Simulation summary

PBEsol gives a P substitutional on Te in Se2TeY2 in Immm (1 in 7) a substitution energy E_sub of 1.77 eV.
GFN1-xTB (tight binding) gives Ga substituting for Si (site 1 of 3) in GeSi6 in I41/amd (8.33% Ga) a calculated HOMO-LUMO energy gap ΔEHL of 0.000 eV.
PET-OMAD-S (machine-learned potential) predicts that CaGePd2Si in I4mm has an elastic stiffness coefficient c44 of 44.24 GPa, a Poisson's ratio (Voigt–Reuss–Hill average) of 0.343, a longitudinal wave speed cL in a polycrystal of 4.657 km/s, a transverse acoustic velocity vT in polycrystalline form of 2.276 km/s and a θD from elastic constants of 292.4 K.
r2SCAN predicts that the (100) surface of Sc5As4S in I4/m (8.5 Å film) has a mean distance to the closest neighbouring atom of 2.619 Å, a slab thickness between the outermost nuclei of 8.023 Å and a minimum atomic pair distance r_min of 2.562 Å.
r2SCAN predicts that INa2O6Sc in R-3 has an average volume per atom of 11.6 Å^3/atom.
PBEsol predicts that a neutral Se vacancy (next to 1 Ga and 3 Rh) in a sheet of GaRhSe3 (20-atom cell) (remark: doubtful) has an electron affinity χ of 4.46 eV.
PBEsol gives a neutral Zn vacancy in ordered Hg0.5Zn0.5Se in Pmn21 (32-atom cell) an average outward relaxation of the first-neighbor shell around the defect of -0.151 Å and a greatest distance moved by any host atom of 0.276 Å.
HSE06 predicts that a neutral Ge vacancy (site 3 of 4) in ordered Sn0.0625Si0.4375Ge0.5 in Amm2 (32-atom cell) has a calculated HOMO-LUMO energy gap ΔEHL of 0.000 eV.
BEEF-vdW gives a Pb substitutional on Sb in A15 SbV3 (1 in 8) a density of states within about 0.4 eV of the Fermi energy of 0.944 states/eV per atom.
PBEsol predicts that CuSe in Cmcm has a unit-cell parameter a of 3.874 Å, a b of 6.995 Å and a unit-cell edge length c of 16.86 Å.
PBEsol predicts that neutral antisite Au on the Zn sublattice (site 3 of 3) in Au4Y2Zn5 in Fmmm (33-atom cell) has a density of states within about 0.4 eV of the Fermi energy of 0.362 states/eV per atom.
SOGGA gives an Ag substitutional on Sb in ordered Hf2BiSb0.5P0.5 in P-3m1 (1 in 4) (remark: doubtful: it includes the strain energy of another functional's geometry) a substitution energy E_sub of 1.99 eV.